Simulation summary

According to HSEsol, tetragonal IrNi$_2$GaB in P4/mmm (remark: without LO-TO splitting) has a top zone-centre optical mode of 736 cm-1.
According to PET-OMat-S (machine-learned potential), monoclinic InBPSb in P2$_1$/m has a frequency of the lowest Γ-point optical mode (negative values denote imaginary frequencies) of -137.4 cm-1.
At the HSE06 level, tetragonal VPd$_2$Au in P4/mmm (uniaxial strain ∥ [100]: -0.75%) (remark: without LO-TO splitting) shows a top zone-centre optical mode of 267 cm-1.
According to vdW-DF2, PdV in Pm-3m (remark: without LO-TO splitting) has a top zone-centre optical mode of 142 cm-1.